La4AgAl in P2_1/m by r²SCAN → second-order elastic constant C11 66.0 GPa, second-order elastic constant C12 22.9 GPa, second-order elastic constant C13 39.7 GPa, second-order elastic constant C22 52.7 GPa, second-order elastic constant C23 28.0 GPa, second-order elastic constant C33 66.4 GPa